Relaxed structures from a DFT study of F on O's site next to Zr on Hf's site in HfO2 (P21/c)

They can include metastable forms and reference structures, such as a clean host or a free molecule. Learned potentials proposed many of the starting structures, and made any amorphous part.

A periodic cell (FHf47O95Zr, charge +1), relaxed in r2SCAN:
144
Lattice="-4.2421 10.3633 -5.2226 4.2421 10.3633 5.2226 11.0983 -5.1817 -5.2226" pbc="T T T"
Zr 7.725 7.605 -8.997
O 6.274 6.425 -7.912
O 6.646 3.898 -7.713
O 6.685 9.097 -7.721
O 8.473 1.743 -7.008
O 3.386 6.898 -7.025
F 8.533 6.901 -6.964
Hf 5.064 2.782 -6.752
Hf -0.009 8 -6.745
Hf 5.095 7.99 -6.743
Hf 7.302 0.216 -6.311
Hf 7.233 5.299 -6.256
Hf 2.196 5.396 -6.315
Hf 2.197 10.577 -6.311
Hf 7.317 10.576 -6.311
O 9.029 4.36 -6.067
O 9.033 -0.852 -6.043
O 3.926 4.314 -6.029
O -1.19 9.514 -6.03
O 3.927 9.5 -6.042
O 9.033 9.452 -6.028
O 10.841 -3.839 -5.345
O 5.735 1.345 -5.327
O 10.849 1.341 -5.337
O 0.629 6.521 -5.337
O 5.724 6.51 -5.327
O 10.85 6.542 -5.338
O 0.625 11.696 -5.329
O 5.743 11.695 -5.34
O 10.854 11.7 -5.332
O 6.236 3.856 -5.109
O 1.12 9.033 -5.112
O 6.235 9.021 -5.112
O 8.038 0.856 -4.4
O 2.925 6.041 -4.403
O 8.052 6.065 -4.444
O -2.194 11.226 -4.368
O 2.938 11.221 -4.411
O 8.053 11.222 -4.417
Hf 9.758 -0.202 -4.137
Hf 4.632 4.969 -4.116
Hf 9.771 4.974 -4.137
Hf 4.663 10.142 -4.135
Hf 9.769 10.143 -4.13
Hf -0.455 10.151 -4.131
Hf 9.773 15.322 -4.131
Hf 6.871 2.368 -3.682
Hf 11.984 2.377 -3.699
Hf 1.759 7.565 -3.702
Hf 6.872 7.557 -3.691
Hf 11.991 7.553 -3.692
Hf 1.777 12.731 -3.71
Hf 6.865 12.733 -3.709
Hf 11.986 12.734 -3.695
O 8.623 -1.745 -3.431
O 3.479 3.45 -3.414
O 8.594 3.463 -3.436
O -1.629 8.633 -3.428
O 3.488 8.633 -3.428
O 8.595 8.637 -3.416
O -1.623 13.804 -3.379
O 3.491 13.813 -3.429
O 8.593 13.812 -3.43
O 5.298 1.253 -2.714
O 10.415 1.251 -2.724
O 5.299 6.436 -2.717
O 10.413 6.432 -2.725
O 0.185 6.451 -2.724
O 0.177 11.638 -2.716
O 5.296 11.616 -2.726
O 10.409 11.607 -2.72
O 5.308 16.804 -2.722
O 5.808 -1.257 -2.501
O 0.68 3.936 -2.505
O 5.79 3.923 -2.497
O 10.91 3.923 -2.501
O 0.68 9.119 -2.503
O 5.796 9.105 -2.498
O 10.91 9.103 -2.503
O 0.709 14.309 -2.492
O 5.799 14.288 -2.502
O 2.486 1.733 -1.781
O 7.614 1.729 -1.799
O 12.732 1.716 -1.802
O 2.499 6.915 -1.799
O 7.615 6.9 -1.801
O 12.722 6.911 -1.8
O 2.488 12.103 -1.794
O 7.601 12.08 -1.808
O 2.505 17.297 -1.794
Hf -0.901 2.814 -1.544
Hf 4.218 2.803 -1.515
Hf 9.339 2.811 -1.524
Hf -0.896 7.994 -1.53
Hf 4.224 7.99 -1.522
Hf 9.335 7.988 -1.521
Hf -0.765 13.235 -1.503
Hf 4.226 13.171 -1.524
Hf 1.322 0.21 -1.085
Hf 1.326 5.414 -1.099
Hf 6.438 5.395 -1.083
Hf 11.554 5.394 -1.086
Hf 1.33 10.579 -1.086
Hf 6.431 10.573 -1.084
Hf 1.355 15.797 -1.081
O 3.037 4.312 -0.8
O 8.163 4.317 -0.813
O 13.281 4.318 -0.807
O 3.049 9.504 -0.816
O 8.161 9.499 -0.81
O 3.063 14.697 -0.819
O 4.861 6.513 -0.109
O 9.989 6.516 -0.109
O 4.861 11.696 -0.112
O 5.353 3.845 0.118
O 10.474 3.846 0.108
O 0.237 3.859 0.09
O 0.229 9.037 0.108
O 5.357 9.026 0.114
O 10.476 9.03 0.111
O 0.273 14.226 0.107
O 5.366 14.207 0.109
O 0.247 19.396 0.122
O 2.056 6.039 0.814
O 7.176 6.046 0.817
O 12.305 6.046 0.816
O 2.053 11.217 0.818
O 7.175 11.229 0.814
O 2.071 16.413 0.82
Hf 3.782 4.975 1.084
Hf 8.902 4.967 1.088
Hf 3.784 10.147 1.09
Hf 8.899 10.147 1.088
Hf 3.799 15.332 1.085
Hf 6.006 7.561 1.522
Hf 11.121 7.555 1.521
Hf 5.998 12.734 1.525
O 2.612 8.631 1.798
O 7.73 8.64 1.802
O 2.616 13.816 1.787
O 4.436 6.441 2.5
O 4.427 11.62 2.498
O 4.923 9.111 2.728
Hf 3.351 7.987 3.699

A periodic cell (FHf47O95Zr, net moment 1 μB), relaxed in r2SCAN:
144
Lattice="-4.2421 10.3633 -5.2226 4.2421 10.3633 5.2226 11.0983 -5.1817 -5.2226" pbc="T T T"
Hf 7.725 7.602 -9
O 6.242 6.455 -7.966
O 6.623 3.896 -7.742
O 6.714 9.089 -7.731
O 8.467 1.745 -7.005
O 3.391 6.889 -7.025
F 8.602 6.896 -7.049
Hf 5.073 2.794 -6.746
Hf -0.007 7.999 -6.744
Hf 5.138 7.963 -6.731
Hf 7.303 0.215 -6.312
Hf 2.2 5.399 -6.306
Hf 2.21 10.568 -6.311
Hf 7.317 10.573 -6.312
Zr 7.217 5.372 -6.24
O 9.038 -0.854 -6.042
O 3.909 4.306 -6.025
O 9.064 4.359 -6.042
O -1.189 9.513 -6.03
O 3.938 9.492 -6.04
O 9.038 9.454 -6.031
O 10.855 -3.832 -5.35
O 5.731 1.32 -5.335
O 10.848 1.342 -5.334
O 0.614 6.522 -5.338
O 10.851 6.55 -5.338
O 0.632 11.693 -5.333
O 5.743 11.697 -5.339
O 10.85 11.706 -5.328
O 5.581 6.521 -5.241
O 6.197 3.809 -5.094
O 1.12 9.03 -5.111
O 6.249 9.042 -5.111
O 8.039 0.854 -4.402
O 2.886 6.009 -4.38
O 8.044 6.06 -4.403
O -2.187 11.239 -4.384
O 2.94 11.215 -4.407
O 8.056 11.226 -4.42
Hf 9.758 -0.21 -4.133
Hf 4.643 4.962 -4.113
Hf 9.764 4.964 -4.143
Hf 4.663 10.133 -4.138
Hf 9.766 10.14 -4.128
Hf -0.458 10.154 -4.132
Hf 9.776 15.319 -4.125
Hf 6.862 2.366 -3.69
Hf 11.983 2.375 -3.698
Hf 1.756 7.557 -3.699
Hf 6.855 7.552 -3.698
Hf 11.987 7.552 -3.693
Hf 1.78 12.729 -3.713
Hf 6.865 12.733 -3.705
Hf 11.975 12.748 -3.686
O 8.622 -1.736 -3.422
O 3.47 3.436 -3.405
O 8.587 3.457 -3.425
O -1.634 8.641 -3.424
O 3.487 8.624 -3.425
O 8.591 8.639 -3.416
O -1.623 13.812 -3.396
O 3.492 13.81 -3.431
O 8.572 13.821 -3.425
O 5.297 1.249 -2.718
O 10.414 1.244 -2.72
O 0.185 6.445 -2.722
O 5.293 6.429 -2.68
O 10.416 6.432 -2.723
O 0.188 11.64 -2.723
O 5.293 11.614 -2.726
O 10.407 11.602 -2.72
O 5.306 16.806 -2.721
O 5.808 -1.258 -2.5
O 0.678 3.933 -2.502
O 5.791 3.92 -2.484
O 10.907 3.918 -2.499
O 0.68 9.121 -2.503
O 5.793 9.104 -2.499
O 10.91 9.1 -2.503
O 0.713 14.314 -2.494
O 5.793 14.289 -2.499
O 2.486 1.729 -1.783
O 7.613 1.725 -1.792
O 12.734 1.717 -1.801
O 2.491 6.923 -1.786
O 7.611 6.903 -1.793
O 12.725 6.909 -1.802
O 2.488 12.106 -1.792
O 7.601 12.077 -1.807
O 2.502 17.3 -1.791
Hf -0.899 2.812 -1.543
Hf 4.216 2.802 -1.516
Hf 9.333 2.81 -1.522
Hf -0.903 8.01 -1.519
Hf 4.223 7.986 -1.519
Hf 9.331 7.983 -1.523
Hf -0.761 13.24 -1.515
Hf 4.224 13.172 -1.522
Hf 1.323 0.212 -1.087
Hf 1.321 5.415 -1.098
Hf 6.435 5.397 -1.077
Hf 11.552 5.394 -1.086
Hf 1.325 10.578 -1.086
Hf 6.433 10.574 -1.087
Hf 1.352 15.801 -1.074
O 3.041 4.32 -0.806
O 8.161 4.318 -0.808
O 13.28 4.318 -0.81
O 3.052 9.512 -0.82
O 8.159 9.494 -0.81
O 3.058 14.699 -0.82
O 4.859 6.517 -0.095
O 9.985 6.512 -0.109
O 4.862 11.693 -0.115
O 5.351 3.845 0.122
O 10.472 3.847 0.11
O 0.246 3.853 0.094
O 0.26 9.036 0.116
O 5.357 9.024 0.113
O 10.477 9.021 0.111
O 0.274 14.231 0.109
O 5.352 14.2 0.111
O 0.253 19.401 0.11
O 2.055 6.04 0.814
O 7.175 6.043 0.825
O 12.302 6.046 0.811
O 2.056 11.22 0.818
O 7.173 11.221 0.814
O 2.067 16.417 0.824
Hf 3.78 4.974 1.085
Hf 8.905 4.969 1.091
Hf 3.784 10.147 1.086
Hf 8.902 10.143 1.085
Hf 3.796 15.335 1.087
Hf 6.004 7.561 1.525
Hf 11.133 7.553 1.531
Hf 6 12.733 1.525
O 2.615 8.63 1.796
O 7.73 8.638 1.801
O 2.614 13.816 1.787
O 4.434 6.442 2.507
O 4.425 11.618 2.495
O 4.924 9.111 2.723
Hf 3.351 7.99 3.7

A periodic cell (FHf47O95Zr, charge -1), relaxed in r2SCAN:
144
Lattice="-4.2421 10.3633 -5.2226 4.2421 10.3633 5.2226 11.0983 -5.1817 -5.2226" pbc="T T T"
Hf 7.726 7.6 -8.986
O 6.263 6.425 -7.926
O 6.652 3.908 -7.719
O 6.697 9.091 -7.73
O 8.471 1.741 -7.006
O 3.389 6.898 -7.024
F 8.479 6.944 -6.97
Hf 5.074 2.786 -6.757
Hf -0.042 7.982 -6.745
Hf 5.103 7.99 -6.748
Hf 7.301 0.214 -6.313
Hf 7.252 5.315 -6.273
Hf 2.192 5.397 -6.31
Hf 2.198 10.572 -6.315
Hf 7.318 10.571 -6.286
O 9.043 4.371 -6.084
O 3.927 9.492 -6.06
O 9.035 -0.852 -6.041
O 3.931 4.32 -6.033
O -1.194 9.515 -6.033
O 8.931 9.444 -5.938
O 10.847 -3.833 -5.337
O 5.74 1.347 -5.327
O 10.852 1.328 -5.339
O 0.626 6.517 -5.337
O 5.729 6.506 -5.337
O 10.876 6.531 -5.313
O 0.618 11.689 -5.348
O 5.727 11.705 -5.333
O 10.804 11.715 -5.314
O 6.247 3.855 -5.125
O 1.117 9.027 -5.109
O 6.207 9.013 -5.101
O 8.042 0.848 -4.4
O 2.931 6.043 -4.406
O 8.052 6.06 -4.442
O -2.196 11.222 -4.362
O 2.952 11.193 -4.441
O 8.024 11.228 -4.376
Hf 9.791 4.992 -4.15
Hf 9.769 -0.208 -4.137
Hf 4.642 4.968 -4.129
Hf -0.451 10.15 -4.124
Hf 4.658 10.14 -4.136
Hf 9.752 10.14 -4.137
Hf 9.776 15.321 -4.134
Hf 6.882 2.371 -3.69
Hf 11.992 2.368 -3.697
Hf 11.974 7.548 -3.708
Hf 1.753 7.56 -3.699
Hf 6.876 7.556 -3.689
Hf 1.764 12.716 -3.724
Hf 6.852 12.738 -3.699
Hf 11.989 12.721 -3.709
O 8.607 3.458 -3.454
O 3.568 13.747 -3.475
O 8.621 -1.745 -3.433
O 3.48 3.457 -3.42
O -1.624 8.625 -3.43
O 3.488 8.625 -3.425
O 8.584 8.638 -3.386
O -1.621 13.781 -3.43
O 8.595 13.812 -3.43
O 5.305 1.254 -2.723
O 10.409 1.255 -2.732
O 0.182 6.443 -2.727
O 5.3 6.43 -2.724
O 10.396 6.439 -2.711
O 0.2 11.591 -2.725
O 5.312 11.595 -2.718
O 10.409 11.611 -2.711
O 5.308 16.797 -2.72
O 0.974 14.29 -2.636
O 5.802 -1.265 -2.497
O 0.68 3.935 -2.505
O 5.8 3.924 -2.527
O 10.913 3.934 -2.503
O 0.685 9.096 -2.495
O 5.797 9.095 -2.487
O 10.898 9.103 -2.486
O 5.82 14.293 -2.494
O 2.488 1.735 -1.785
O 7.616 1.734 -1.807
O 12.721 1.728 -1.791
O 2.503 6.906 -1.801
O 7.61 6.905 -1.796
O 12.722 6.91 -1.8
O 2.516 12.069 -1.814
O 7.602 12.094 -1.788
O 2.489 17.285 -1.804
Zr -0.727 13.35 -1.583
Hf -0.9 2.815 -1.547
Hf 4.22 2.817 -1.516
Hf 9.346 2.81 -1.532
Hf -0.888 7.985 -1.531
Hf 4.226 7.989 -1.514
Hf 9.331 7.99 -1.51
Hf 4.212 13.178 -1.534
Hf 1.326 0.218 -1.084
Hf 1.344 5.401 -1.089
Hf 6.434 5.385 -1.088
Hf 11.554 5.399 -1.085
Hf 1.32 10.594 -1.089
Hf 6.429 10.576 -1.08
Hf 1.246 15.74 -1.122
O 3.037 4.305 -0.796
O 8.178 4.326 -0.836
O 13.282 4.331 -0.806
O 3.048 9.49 -0.808
O 8.163 9.507 -0.801
O 3.043 14.667 -0.816
O 4.879 6.517 -0.112
O 9.996 6.52 -0.101
O 4.87 11.704 -0.111
O 0.246 3.848 0.096
O 5.372 3.84 0.057
O 10.484 3.85 0.104
O 0.232 9.021 0.106
O 5.361 9.035 0.117
O 10.476 9.034 0.122
O 5.369 14.215 0.11
O 0.25 19.397 0.118
O 0.301 14.247 0.162
O 2.065 6.044 0.822
O 7.195 6.034 0.804
O 12.305 6.047 0.822
O 2.086 11.239 0.807
O 7.177 11.232 0.823
O 2.055 16.418 0.807
Hf 3.813 4.97 1.148
Hf 8.902 4.952 1.086
Hf 3.787 10.149 1.09
Hf 8.899 10.15 1.097
Hf 3.764 15.33 1.062
Hf 6.014 7.545 1.519
Hf 11.116 7.554 1.529
Hf 5.992 12.744 1.524
O 7.736 8.641 1.8
O 2.599 8.651 1.805
O 2.611 13.817 1.797
O 4.433 6.529 2.481
O 4.424 11.633 2.5
O 4.923 9.137 2.727
Hf 3.354 7.988 3.698
